Computed values

ZrS₂Br₂, antimony atom occupying a sulfur lattice site (site 1 of 2) in a sheet, with 25% antimony by r²SCAN+rVV10 (remark: doubtful) → VBM depth below vacuum 5.68 eV
SbTeCl, two-dimensional crystal by PBEsol (remark: doubtful) → VBM depth below vacuum 5.51 eV
silicon dioxide (001) surface in P2₁/c, 12.3 Å thick by AM05 → VBM depth below vacuum 8.24 eV; vs lab value: SiO2 (amorphous): ionisation energy = 9.4 eV
Bi₂CaS₄, neutral vacant sulfur site (6-fold site) in a sheet, 28-atom supercell by HISS (remark: doubtful) → VBM depth below vacuum 5.54 eV
CsAgBr2, (100) film, about 10 Å thick, with Li for the outermost Ag by HSEsol → VBM depth below vacuum 6.09 eV
TeAsCl in P3m1, two-dimensional crystal, 2-layer by LDA (remark: doubtful) → VBM depth below vacuum 4.06 eV
Cd₄NaP₃ (112̄0) surface in R3̄m, 10.8 Å thick by sX-LDA → VBM depth below vacuum 4.96 eV
MgS in P42/mnm, (101) surface, 10.5 Å film by PBEsol → VBM depth below vacuum 6.31 eV
orthorhombic silicon diphosphide in Pnma, two-dimensional crystal, 3-layer by PBEsol+D3(BJ) → VBM depth below vacuum 5.56 eV
Hg₃STe₂ (010) surface in Imm2, 6.7 Å thick by HSE06 → VBM depth below vacuum 5.52 eV
Mg2CdS2Se in Cmc21, (100) surface, 18.5 Å film by HISS → VBM depth below vacuum 7.15 eV
SrCuInSe3 in P21/m, (001) surface, 17.0 Å film by r2SCAN → VBM depth below vacuum 4.92 eV
MnNaRb₂F₆, (100)-oriented slab, ca. 12 Å thick, outermost fluorine exchanged for chlorine by HSE12 → VBM depth below vacuum 6.86 eV
Ti₂GeO₆ (001) surface in P4₂/mnm, 4.4 Å thick by r²SCAN+D3(BJ)-ATM → VBM depth below vacuum 5.26 eV
Pb4SnS3Se2 in Imm2, (100) surface, 8.4 Å film by r2SCAN → VBM depth below vacuum 4.73 eV
GaIn₄As₃Sb₂ (112̄0) surface in R3m, 8.7 Å thick by HSE12+SOC → VBM depth below vacuum 5.16 eV